First-principles data

Q: What does r²SCAN+rVV10 give for orthorhombic B₂P₂N₂Br₄Cl₆ (space group Cmce, no. 64)?
A: The energy separation ΔE to the next valence band is 0.00 eV.